First-principles data

NiO in Fm-3m, +2.4% biaxial strain in the (001) plane by MACE-MPA-0 (machine-learned potential) (remark: not the ground state) => energy relative to the unstrained cell 12.78 meV/atom, mean in-plane stress, positive in tension 8.625 GPa
WMoSe2Te2 in P-6m2, -1% [11-20] uniaxial strain by rev-vdW-DF2 => energy relative to the unstrained cell 1.132 meV/atom, uniaxial stress, positive in tension -1.544 GPa
Ge2SiN4 in Imma, under +5.4% shear between [001] and [100] by DFT-PBEsol => energy relative to the unstrained cell 21.98 meV/atom, shear stress 13.76 GPa
TaWO4 in P-6m2, biaxial ε∥ = +1.5%, (0001) plane by rVV10 (remark: doubtful) => energy relative to the unstrained cell 9.725 meV/atom
Nb2CuAl in Pmmm, biaxial ε∥ = +2%, (001) plane by PET-MAD-S 1.6 (machine-learned potential) => energy relative to the unstrained cell 9.906 meV/atom, mean in-plane stress, positive in tension 4.752 GPa
Y2Ni2BiSb in R3m, biaxial ε∥ = -3%, (0001) plane by DFT-PBEsol => energy relative to the unstrained cell 22.36 meV/atom, mean in-plane stress, positive in tension -5.766 GPa
In3As2Sb in P1, +1.5% biaxial strain in the (010) plane by DFT (LDA) => energy relative to the unstrained cell 4.350 meV/atom, mean in-plane stress, positive in tension 1.544 GPa
β-silicon nitride, +1% [0001] uniaxial strain by DFT-PBEsol => energy relative to the unstrained cell 1.493 meV/atom, uniaxial stress, positive in tension 4.709 GPa
CdZnS2 in P3m1, +2% biaxial strain in the (10-10) plane by MACE-MPA-0 (machine-learned potential) => energy relative to the unstrained cell 5.555 meV/atom, mean in-plane stress, positive in tension 1.900 GPa
GeSi3 in Pmc21, +6.75% shear strain between [001] and [100] by DFT-PBEsol => energy relative to the unstrained cell 13.38 meV/atom, shear stress 3.065 GPa
Al2PAs in P3m1, biaxial ε∥ = +2%, (0001) plane by GFN1-xTB (tight binding) => energy relative to the unstrained cell 7.652 meV/atom, mean in-plane stress, positive in tension 2.736 GPa
AgIn4AuSn4 in C2, biaxial ε∥ = +2.4%, (010) plane by PET-OMat-S (machine-learned potential) => energy relative to the unstrained cell 3.630 meV/atom, mean in-plane stress, positive in tension 0.889 GPa